Calculated properties

At the PBEsol level, Zn2Al3GaSe8 (R-3m) shows a ΔH_f of -0.73 eV atom⁻¹.

According to r2SCAN, Sn₂BeMgAs₄ (I4̄) has a ΔH_f of -0.32 eV atom⁻¹.

According to PBEsol, SnGeSi₇C₃ (Cm) has a ΔH_f of 0.36 eV atom⁻¹.

At the MACE-MPA-0 (machine-learned potential) level, La2RuFeSi4 (Amm2) shows a ΔH_f of -0.75 eV atom⁻¹.

According to PBEsol, V3Mo2Ru (P4/mmm) has a ΔH_f of -0.20 eV atom⁻¹.

At the r²SCAN+SOC level, Zn₄Ca₅Ge (P4/mmm) (remark: doubtful: it includes the strain energy of another functional's geometry) shows a ΔH_f of -0.30 eV atom⁻¹.

At the PBEsol level, BaMg2Ge2 (I4/mmm) shows a ΔH_f of -0.50 eV atom⁻¹.

According to r²SCAN+SOC, Ti3Rh3Pt3CuPd2 (P-1) has a ΔH_f of -0.75 eV atom⁻¹.